Calculated properties

Crystal	Symmetry	Case	Functional	Result
Ge3 Mg2 S6 Zn1	P2/m	on the lattice of Mg2Cd3ZnS6	r²SCAN+D3(BJ)	D(E) averaged from about 0.4 eV below to about 0.4 eV above EF 0.034 states/eV per atom
Al1 Au1 Ta2	I4/mmm	-	PET-MAD-S 1.6 (machine-learned potential)	bulk modulus 185 GPa